Calculated properties

α-cristobalite SiO2(101) surface with a single-silanol density of 4.9 nm⁻², reaction O-SiHMe(OEt)* + O3 → O-SiMe(OEt)(OOOH)* (oxidant's insertion; following O-H* + SiHMe(OEt)2 → O-SiHMe(OEt)* + EtOH; the grafted Si is bonded to one O of the surface), 1.63 nm² cell | transition-state theory on ωB97M-V//r2SCAN+rVV10 (remark: not checked against measurements; one determinant describes ozone poorly) | log10 of the rate of crossing the barrier in s⁻¹ (from the gas at 1 Torr, per free site, 100 °C) -3.9 | log10 of the rate of crossing the barrier in s⁻¹ (from the gas at 1 Torr, per free site, 200 °C) -2.7 | log10 of the rate of crossing the barrier in s⁻¹ (from the gas at 1 Torr, per free site, 300 °C) -1.9 | log10 of the rate of crossing the barrier in s⁻¹ (from the gas at 1 Torr, per free site, 400 °C) -1.3 | log10 of the rate constant of crossing the barrier in s⁻¹ (from the adsorbed state, 100 °C) 3.2 | log10 of the rate constant of crossing the barrier in s⁻¹ (from the adsorbed state, 200 °C) 5.0
Ge(111) surface with F termination, reaction H(g) + F* → HF(g) (abstraction by a radical) at a surface Ge atom, 1.25 nm² cell | transition-state theory on HSE06-D3(BJ)//r2SCAN+rVV10 with a ωB97M-V cluster correction (remark: r2SCAN+rVV10 missed its lab check on barriers) | log10 of the rate of crossing the barrier in s⁻¹ (from the gas at 1 Torr, per free site, 300 °C) 1.4 | log10 of the rate of crossing the barrier in s⁻¹ (from the gas at 1 Torr, per free site, 400 °C) 2.1 | log10 of the rate of crossing the barrier in s⁻¹ (from the gas at 1 Torr, per free site, 500 °C) 2.6
chlorine-terminated silicon (111) with one Si-Cl bond per top-layer atom, etch step (*Si)3SiCl + H2O(g) → (*Si)3Si(OH) + HCl(g) (H2O replacing Cl), 1.15 nm² cell | transition-state theory on RPBE//r2SCAN+rVV10 (remark: r2SCAN+rVV10 missed its lab check on barriers) | log10 of the rate of crossing the barrier in s⁻¹ (from the gas at 1 Torr, per free site, 25 °C) -27.8 | log10 of the rate of crossing the barrier in s⁻¹ (from the gas at 1 Torr, per free site, 250 °C) -15.3 | log10 of the rate of crossing the barrier in s⁻¹ (from the gas at 1 Torr, per free site, 600 °C) -8.5
amorphous Si3N4 surface terminated with 4.3 NH2 and 4.3 NH per nm², etch step (*N)3Si(NH2) + HF(g) → (*N)3SiF + NH3(g) (HF replacing NH2, with a neighbouring group of the surface as the proton's relay), at the Si that starts bonded to N at 1.72, N at 1.75, N at 1.77 and N at 1.77 Å, whose 1.72 Å bond breaks, 1.16 nm² cell | transition-state theory on HSE06-D3(BJ)//r2SCAN+rVV10 with a CCSD(T) cluster correction (remark: r2SCAN+rVV10 missed its lab check on barriers; its edge-sharing tetrahedra may be unusually reactive; one patch of a glass that a learned potential made; one site of one small amorphous model; the surface is metastable, as it has a lower form) | log10 of the rate of crossing the barrier in s⁻¹ (from the gas at 1 Torr, per free site, 250 °C) -4.3 | log10 of the rate of crossing the barrier in s⁻¹ (from the gas at 1 Torr, per free site, 600 °C) -1.9 | log10 of the rate constant of crossing the barrier in s⁻¹ (from the adsorbed state, 25 °C) -11.6 | log10 of the rate constant of crossing the barrier in s⁻¹ (from the adsorbed state, 250 °C) -1.5 | log10 of the rate constant of crossing the barrier in s⁻¹ (from the adsorbed state, 600 °C) 3.9